Simulation summary

CsSb(SO4)2 (space group P212121, No. 19) by r2SCAN => electron mass (along a) 0.94 m_e, electron mass (along b) 1.6 m_e, electron mass (along c) 22 m_e